RuO<sub>2</sub>/Ru(0001) adsorption system / detailed balance with unit sticking on RPBE//rev-vdW-DF2 (remark: the same calculation in rev-vdW-DF2 missed its lab check on binding energies) / log10 of the desorption rate constant in s⁻¹ at 200 °C: -18.9 / log10 of the desorption rate constant in s⁻¹ at 300 °C: -12.5 / log10 of the desorption rate constant in s⁻¹ at 400 °C: -8.1
reaction Rh(EtCp)(cod)(g) + 81/2 H2O2(g) → Rh(s) + 15 CO2(g) + 51 H2O(g), cod: 1,5-cyclooctadiene / RPBE//rev-vdW-DF2 (remark: this method missed its lab check, putting depositions too far uphill) / ΔE<sub>el</sub> for the reaction: -128.48 eV / reaction Gibbs energy at 200 °C with all gaseous species at partial pressures of 1 bar: -145.46 eV / reaction Gibbs energy at 300 °C with all gaseous species at partial pressures of 1 bar: -148.81 eV / reaction Gibbs energy at 400 °C with all gaseous species at partial pressures of 1 bar: -152.06 eV
gas-phase reaction SiH3CH3 → SiHCH3 + H2 / optB88-vdW//PBE0-D3(BJ) (remark: not checked against measurements) / molar reaction enthalpy at 298 K: 224.1 kJ mol⁻¹
Li2Ca2Ta3O10 in I4/mmm, r2SCAN structure / r2SCAN + Boltzmann transport with a constant mean free path (remark: this method missed its lab check; so anisotropic that a polycrystal's value can lie far from the mean; numerically unsure, as it hardly conducts in one direction) / single-band carrier concentration at 295 K from the absolute value of the mean R<sub>H</sub>: 0.226 ×10²² cm⁻³
TaCl<sub>5</sub> adsorbed on AlN(0001) with NH<sub>2</sub> on 3/4 of the top Al atoms and NH<sub>3</sub> on the remaining 1/4, non-dissociative adsorption, θ = 1.00 nm⁻² / HSE06-D3//r2SCAN+rVV10 (remark: not checked against measurements; the slab has an unscreened polarization field) / ΔE<sub>ads</sub> (negative means binding): -0.78 eV
OH-terminated amorphous HfO<sub>2</sub> (6.7 OH/nm²), reaction O-HfCl3* + H2O → O-HfCl2(OH)* + HCl (co-reactant's ligand exchange; following O-H* + HfCl4 → O-HfCl3* + HCl; the grafted Hf is bonded to one O and one OH of the surface), surface supercell of 1.19 nm² / transition-state theory on rev-vdW-DF2//r2SCAN+rVV10 (remark: r2SCAN+rVV10 missed its lab check on barriers; one patch of a glass that a learned potential made; the barrier may be largely the molecule's release from another site; the products lie above the transition state) / log10(rate/s⁻¹) per free site from the gas at 1 Torr, 100 °C: 1.1 / log10(rate/s⁻¹) per free site from the gas at 1 Torr, 200 °C: 1.3 / log10(rate/s⁻¹) per free site from the gas at 1 Torr, 300 °C: 1.5 / log10(rate/s⁻¹) per free site from the gas at 1 Torr, 400 °C: 1.6 / log10 of the rate coefficient in s⁻¹ for crossing the barrier out of the adsorbed state at 100 °C: 1.8 / log10 of the rate coefficient in s⁻¹ for crossing the barrier out of the adsorbed state at 200 °C: 4.0
3C-SiC (space group F-43m) with 0.926% of the C atoms replaced by Sn (4.5×10²⁰ cm⁻³), regularly spaced neutral dopants, constrained to the pristine r2SCAN cell, no SO coupling / DFT (r2SCAN) (remark: not checked against measurements) / conduction band velocity renormalization v/v<sub>undoped</sub> at the nominal Fermi level for one electron per dopant (corrected for Brillouin-zone folding): 1 / Bloch spectral weight of the unfolded CB where E<sub>F</sub> would lie if each dopant donated one electron: 92 % / contribution of tin orbitals to the conduction band at the hypothetical Fermi surface for one electron per dopant: 1.8 % / contribution of the replaced host atom to the conduction band before doping, at the Fermi level for one electron per dopant: 0.3 %
amorphous In-Ga-Zn oxide (In:Ga:Zn = 4:2:3), O atom (bonded to 2 In and 2 Zn; 3.82 Å from the defect) at interstitial H (charge -1; as a hydroxyl; nearest metals In at 2.6 Å, In at 2.8 Å, Zn at 2.8 Å, In at 2.9 Å and Zn at 3.0 Å) / LAK on r2SCAN geometries (remark: such values missed their lab check; a learned potential made the glass; it may ionize in a larger cell; metals trap two of the electrons, and in HSE06 such forms are almost never as stable as charge +1) / ¹⁷O QCC (C_Q): 2.55 MHz
the reaction Ir(CH2CHCH2)(CO)2* → Ir(CO)2* + CH2CHCH2* on Ir(211) / harmonic transition-state theory on rev-vdW-DF2 (remark: this method missed its lab check on barriers) / lg(k<sub>fwd</sub>/s⁻¹) at 200 °C: 9.5 / lg(k<sub>fwd</sub>/s⁻¹) at 300 °C: 10.2 / lg(k<sub>fwd</sub>/s⁻¹) at 400 °C: 10.6 / log10 of the site-normalized backward rate constant in s⁻¹ at unit coverages, 300 °C: 3.4
gas-phase abstraction Pt(CH3)2(cod) + Cl → Pt(CH2)(CH3)(cod) + HCl, cod: 1,5-cyclooctadiene / ωB97M-V//ωB97X-D3(BJ) (remark: this method missed its lab check on transition metals' reaction enthalpies) / ΔH of reaction at 298 K: -26.3 kJ mol⁻¹ / reaction free energy ΔG at 100 °C and 1 bar: -37.3 kJ mol⁻¹ / reaction free energy ΔG at 200 °C and 1 bar: -40.5 kJ mol⁻¹ / reaction free energy ΔG at 300 °C and 1 bar: -43.8 kJ mol⁻¹ / reaction free energy ΔG at 400 °C and 1 bar: -47.1 kJ mol⁻¹
non-crystalline InGaZnO<sub>4</sub> formed by cooling at 3 kelvin per picosecond, O atom (bonded to 2 In, 1 Ga and 1 Zn; 2.78 Å from the defect) at interstitial H (charge -1; as a hydroxyl; nearest metals In at 2.3 Å, Ga at 2.5 Å, In at 2.5 Å, Ga at 2.8 Å and Zn at 3.0 Å) / LAK on r2SCAN geometries (remark: such values missed their lab check; a learned potential made the glass; metals trap two of the electrons, and in HSE06 such forms are almost never as stable as charge +1) / ¹⁷O QCC (C_Q): -1.67 MHz
reaction Fe(CO)(g) + e⁻ → Fe⁻(g) + CO⁺(g) + e⁻ / CCSD(T)//ωB97X-D3(BJ) (remark: not checked against measurements; a ground state's spin is unsure; the neutral has a lower form) / E<sub>th</sub> (thermochemical, 0 K): 14.15 eV
a-SiO<sub>2</sub> with a surface OH coverage of 4.1 per nm², reaction [C4H6O2]H* + RuO4 → [C4H6O2]ORuO2(OH)* at a full inhibitor layer of butanoic acid (bound by nPrCOOH + OH* → C4H7O2* + H2O; 3.4 per nm²), less one molecule per cell,, supercell area of 1.45 nm² / optB88-vdW//r2SCAN+rVV10 (remark: not checked against measurements; one patch of a glass that a learned potential made; the slab has a lower form) / transition-state energy relative to the separated reactants: 0.57 eV / activation barrier relative to the adsorbed state: 1.15 eV / ΔE, separated reactants → adsorbed products: -0.82 eV
otherwise clean GaN(10-10), reaction CH3* + H* → CH4(g) (recombinative desorption) at two top atoms that surface each other across a trough (Ga-CH3 and N-H), 1.32 nm² cell / r2SCAN+rVV10 / transition-state interatomic distance of the C–H bond made in the reaction: 1.35 angstrom / transition-state interatomic distance of the Ga–C bond broken in the reaction: 2.22 angstrom / transition-state interatomic distance of the N–H bond broken in the reaction: 1.41 angstrom / lower bound on the TS imaginary frequency: 1300 cm⁻¹
exchange reaction C<sub>2</sub>H<sub>4</sub>O<sub>2</sub> + [MoO<sub>3</sub>(OH)]⁻ ⇌ H<sub>2</sub>O + [MoO<sub>3</sub>(C<sub>2</sub>H<sub>3</sub>O<sub>2</sub>)]⁻ in aq. solution, ligand, in any protonation state: acetate / ωB97M-V/SMD//B3LYP-D4 with no outer waters (remark: not checked against measurements, and ωB97M-V/SMD's mean absolute error on binding constants is 8.1 log units) / decadic logarithm of K<sub>eq</sub> at 25 °C: -1.7 / standard reaction Gibbs energy at 25 °C: 9.9 kJ mol⁻¹
C2 dissociation (C2* → 2 C*) on the mixed Al/Ni termination of NiAl(110) / optB88-vdW//rev-vdW-DF2 (remark: the same calculation in rev-vdW-DF2 missed its lab check; a much lower path may exist) / barrier height from the adsorbed reactant to the transition state: 2.01 eV
bare Cu(111) surface, reaction RuO4 → RuO3* + O* at a full inhibitor layer of (dimethylamino)dimethyl(octyl)silane (bound by SiMe2(nOct)(NMe2) → SiC12H28N* + ½ H2; 1.3 per nm²), less one molecule per cell,, A = 1.48 nm², P = 10 Pa / transition-state theory on r2SCAN+rVV10 (remark: not checked against measurements; with estimated vibrations) / Arrhenius activation energy E<sub>a</sub> with the adsorbed state as initial state, T = 250 °C: 0.81 eV / log10(A / s⁻¹) for the reaction from the adsorbed state at 250 °C: 13.2 / decadic logarithm of the rate coefficient in s⁻¹ for reaction out of the adsorbed state at 250 °C: 5.4 / log10(k<sub>rev</sub>/s⁻¹) at 250 °C: 9.9 / log10(r<sub>fwd</sub> / s⁻¹) per site at 250 °C, reverse reaction neglected: 4.2
gas-phase reaction SbBr3 + NH3 → SbBr2(NH2) + HBr / ωB97M(2)//ωB97M-V (remark: not checked against measurements; the saddle lies below the separated products; the barrier from the reactants' complex may be much higher) / one-step activation enthalpy at 298 K relative to the separated reactants: 54.9 kJ mol⁻¹
unimolecular decomposition WOCl⁻ → Cl + WO⁻ in vacuum / ωB97M-V//ωB97X-D3(BJ) (remark: not checked against measurements; a ground state's spin is unsure) / energy of dissociation at 0 K: 5.41 eV
gas-phase reaction Ti(C5Me5)(OMe)3 + NH3 → Ti(NH2)(OMe)3 + C5Me5H / ωB97M-V//PBE0-D3(BJ) (remark: not checked against measurements; the barrier from the reactants' complex may be much higher) / one-step activation enthalpy at 298 K relative to the separated reactants: 168.6 kJ mol⁻¹ / Gibbs free energy of activation at 298 K and 1 bar (one step, relative to separated reactants): 206 kJ mol⁻¹ / Gibbs free energy of activation at 500 K and 1 bar (one step, relative to separated reactants): 236 kJ mol⁻¹ / Gibbs free energy of activation at 700 K and 1 bar (one step, relative to separated reactants): 266 kJ mol⁻¹
bare W(110) surface, reaction C5H14NSi* + NH3 → SiMe3(NMe2) + NH2* at a full inhibitor layer of (dimethylamino)trimethylsilane (bound by SiMe3(NMe2) → SiC5H14N* + ½ H2; 2.0 per nm²), supercell area of 1.48 nm² / optB88-vdW//r2SCAN+rVV10 (remark: r2SCAN+rVV10 missed its lab check on layers' densities and losses) / transition-state energy relative to the separated reactants: 0.82 eV / ΔE, separated reactants → adsorbed products: -0.91 eV / E(separated products) − E(separated reactants): 0.05 eV / ΔE<sub>des</sub> (gaseous product): 0.95 eV
polar o-phase (Pca21) HfO<sub>2</sub> containing uncompensated O vacancies at a site concentration of 3.12%, (001) film at 0% biaxial strain, Hf32O62 cell, uniform polarization reversal with the polar and spacer layers swapping roles / r2SCAN+rVV10 (remark: this method missed its lab check; real films switch at far lower fields) / E<sub>c</sub> (intrinsic, max. path slope, forward): 18.6 MV/cm / backward intrinsic coercive field (maximum-slope estimate from the switching path): 15.3 MV/cm
bixbyite In2O3 in Ia-3, vacancy of In next to interstitial H, charge -1, spin 1/2, on the In site with 6 O at a mean 2.19 Å, about C1 symmetry, nucleus: In with 6 O at 2.09 to 2.21 Å, 2.18 Å from the atom with the most spin / hybrid DFT (HSE06) (remark: this charge is never the stable one; the isotropic part lacks core polarization) / isotropic hyperfine coupling constant a<sub>iso</sub> for ¹¹⁵In: -103 MHz / b(¹¹⁵In) (A∥ = a + 2b): -3.01 MHz
the reaction AlH2I* → AlHI* + H* on Al/Co-terminated CoAl(110) / rev-vdW-DF2 (remark: this method missed its lab check) / barrier height from the adsorbed reactant to the transition state: 0.00 eV / transition-state energy relative to the gas-phase reactant: -3.62 eV